Calculated properties

compound	symmetry	case	theory	remark	result
zeta-Sn3Cu10	P6_3/m	Al replacing Sn, 1-in-6 replacement	PBEsol	doubtful	energy of substitution -0.66 eV
(11-20) TiNa2TeO6 surface	R-3	film thickness 5.4 Å	PBEsol	-	CBM depth below vacuum 3.75 eV
MnScAsO	P4/nmm	Hf replacing Sc, 1-in-8 replacement	LDA	doubtful: it includes the strain energy of another functional's geometry	energy of substitution 0.35 eV
BaGeAs2O8	C2/m	neutral missing O atom (site 1 of 3), 36-atom supercell, elemental reference states	r2SCAN+rVV10	-	ΔEf 2.57 eV